Simulation summary

breakup of the free AlCl2(NH2)⁻ ion into separated AlCl2 and NH2⁻ fragments / ωB97M-V//ωB97X-D3(BJ) (remark: not checked against measurements) / D(0 K): 4.47 eV
the gas-phase dissociation Mo(CO)(CNMe)⁻ → Mo(CNMe)⁻ + CO, CNMe: methyl isocyanide / ωB97M-V//ωB97X-D3(BJ) (remark: not checked against measurements; unsure, as CCSD(T) disagrees; spin-contaminated) / D(0 K): 1.43 eV
gas-phase dissociation BBr3(py)⁺ → BBr2(py)⁺ + Br, py: pyridine / ωB97M-V//ωB97X-D3(BJ) (remark: not checked against measurements) / D(0 K): 0.29 eV
gas-phase dissociation YMe⁺ → Y⁺ + CH3 / ωB97M-V//ωB97X-D3(BJ) (remark: not checked against measurements; a ground state's spin is unsure; spin-contaminated) / D(0 K): 2.83 eV